DFT results

DFT-HSE06 predicts that ordered Sc0.5Al0.5N (space group R3m) (at a pressure of 6 GPa) has a calculated Eg^dir of 4.420 eV. DFT-HSE06 predicts that ZrSrF6 (space group Fm-3m) has a calculated Eg^dir of 9.353 eV.